- CuAlSi2As4 (P-42c): HSE06 calculated least direct gap 1.07 eV
- triclinic PdPo7O16 (P1, #1): HSE06 calculated least direct gap 2.19 eV
- CaB2O4 (Pbcn): HSE06 calculated least direct gap 7.29 eV
- scheelite-type SrCrO4: HSE06 calculated least direct gap 3.93 eV, calculated band gap with spin-orbit coupling 3.85 eV; vs expt.: SrCrO4 (P21/c): band gap 2.44 eV
- zinc-blende GaAs (F-43m): HSE06 calculated least direct gap 1.36 eV; vs expt.: band gap 1.43 eV (sphalerite, at Γ)
- SrCa2Hf2O7 (Cmc21): HSE06 calculated least direct gap 6.04 eV, density 6.41 g/cm³, energy above competing phases 18 meV/atom
- CsLaZnTe3 (Cmcm): HSE06 calculated least direct gap 2.32 eV; vs expt.: band gap 2.12 eV (orthorhombic, approximate)
- LiAl2TaN4 (Pmn21): HSE06 calculated least direct gap 4.86 eV
- rhombohedral ThTe2 (R-3m, #166): HSE06+D3 calculated least direct gap 1.97 eV, density 7.21 g/cm³
- monoclinic CsGe2I5 (C2/m, #12): HSE06 calculated least direct gap 1.55 eV, calculated band gap with spin-orbit coupling 1.44 eV
- orthorhombic Cs2Te3 (Immm, #71): HSE06 calculated least direct gap 1.28 eV, calculated band gap with spin-orbit coupling 1.18 eV, density 4.87 g/cm³, energy above competing phases 26 meV/atom
- rhombohedral PoCO3 (R3m, #160): HSE06 calculated least direct gap 2.09 eV
- orthorhombic PtHfO4 (Pmn2_1, #31): HSE06 calculated least direct gap 2.95 eV
- LuBO3 (P63/m): PBE0 calculated least direct gap 7.47 eV, density 6.45 g/cm³, energy above competing phases 71 meV/atom; vs expt.: LuBO3 (phase not stated): density 6.9 g/cm³
- trigonal BPH2 (P3m1, #156): HSE06 calculated least direct gap 5.34 eV
- tetragonal CuGaSi2P4 (I-4, #82): HSE06 calculated least direct gap 1.63 eV, calculated band gap with spin-orbit coupling 1.63 eV, density 3.52 g/cm³, energy above competing phases -20 meV/atom